Computed values

## bare (100)-oriented copper surface, ordered monolayer of the sulfonic acid C6H6O3S (R-SO3H → RSO3* + ½ H2, R = phenyl)
rev-vdW-DF2 results
remark: not checked against measurements; a small difference, which magnifies errors
energy change per molecule added on taking the packing density from 3.94 to 4.51 per nm² (negative if energy is released): -1.4 eV
energy change per molecule added on taking the packing density from 4.51 to 5.26 per nm² (negative if energy is released): 0.2 eV

## bare (111)-oriented aluminum surface, ordered monolayer of the carboxylic acid C9H18O2 (R-COOH → RCOO* + ½ H2, R = octyl)
BEEF-vdW on rev-vdW-DF2 geometries results
remark: not checked against measurements; a thicker slab binds a little more weakly; a small difference, which magnifies errors
energy change per molecule added on taking the packing density from 3.63 to 4.15 per nm² (negative if energy is released): -2.3 eV
energy change per molecule added on taking the packing density from 4.15 to 4.84 per nm² (negative if energy is released): -1.4 eV